| Compound | Symmetry | System | Theory | WGP ER (λ = 295 nm) [dB] | WGP transmittance at 295 nm [%] |
|---|---|---|---|---|---|
| AlWO4 | C2/m, monoclinic | gap: HSE06, wavelength: 295, period: 100, width: 30, height: 150 | Meep, on r2SCAN+U with the gap of HSE06 | 28.4 | 54 |